{"compound": "MgAc2O4", "space_group": "I4/mmm", "system": "(100) surface, 3.9 Å film", "method": "HSE06", "calculated energy band gap [eV]": 3.6}
{"compound": "Ba2Pt4InSn", "space_group": "P-3m1, #164", "method": "HSE06", "calculated energy band gap [eV]": 0.0}
{"compound": "CuSe2", "system": "(10-10) thin film, roughly 10 Å in thickness, outermost Se sites occupied by Te", "method": "HSE06", "calculated energy band gap [eV]": 0.0}
{"compound": "Sc7Rh2Se2", "system": "(010) film, about 14 Å thick (on the ordered crystal's own axes), with Ru for the outermost Rh", "method": "HSE06", "calculated energy band gap [eV]": 0.0}
{"compound": "Co2PtNi2 (001) surface", "space_group": "C2/m, #12", "system": "film 8.1 angstroms in thickness", "method": "HSEsol", "calculated energy band gap [eV]": 0.0}
{"compound": "SrMgAu5 (100) surface", "space_group": "I-4m2, #119", "system": "film 10.7 angstroms in thickness", "method": "HSE12", "calculated energy band gap [eV]": 0.0}
{"compound": "BeOsSi (110) surface", "space_group": "I4mm, #107", "system": "film 10.5 angstroms in thickness", "method": "HSE06", "calculated energy band gap [eV]": 0.0}
{"compound": "Hf4AuGeN2 (11-20) surface", "space_group": "P-6m2, #187", "system": "film 8.0 angstroms in thickness", "method": "HSE06", "calculated energy band gap [eV]": 0.0}
{"compound": "Ag5Ga4 (110) surface", "space_group": "I4/mmm, #139", "system": "film 14.0 angstroms in thickness", "method": "AM05", "calculated energy band gap [eV]": 0.0}
{"compound": "Nb4SeS", "space_group": "Imma, #74", "method": "r2SCAN+D3(BJ)", "calculated energy band gap [eV]": 0.0}
{"compound": "Mg4Pd5Cu (101) surface", "space_group": "P4/mmm, #123", "system": "film 12.3 angstroms in thickness", "method": "HSE12", "calculated energy band gap [eV]": 0.0}
{"compound": "BaSbAsP", "space_group": "C2", "method": "HSEsol", "calculated energy band gap [eV]": 0.0}
{"compound": "ScNiAl (10-10) surface", "space_group": "P-62m, #189", "system": "film 11.8 angstroms in thickness", "method": "HSE06", "calculated energy band gap [eV]": 0.0}
{"compound": "BeZnSe2 (010) surface", "space_group": "Pmc21, #26", "system": "film 19.8 angstroms in thickness", "method": "r2SCAN", "calculated energy band gap [eV]": 3.0}
{"compound": "AuAgIn", "system": "(001) film, about 9 Å thick, with Sn for the outermost Au", "method": "HSEsol", "calculated energy band gap [eV]": 0.0}
{"compound": "Cs2K2HgSb2", "space_group": "R-3m", "system": "(11-20) surface, 9.1 Å film", "method": "TM", "calculated energy band gap [eV]": 0.5}